DFT results

Compound, System, Method, Remark, Backward barrier from the surface-bound products [eV]
α-cristobalite SiO2(101) with 4.9 single silanols per nm², "etch step (*O)3SiBr + HF(g) + H2O(g) → (*O)3SiF + HBr(g) + H2O(g) (HF replacing Br, with H2O as the proton's relay), 1.63 nm² cell", HSE06-D3(BJ)//r2SCAN+rVV10 with a ωB97M-V cluster correction, r2SCAN+rVV10 missed its lab check on barriers; a higher saddle may lie on the way; a lower path may exist; the saddle covers only part of the step, 1.33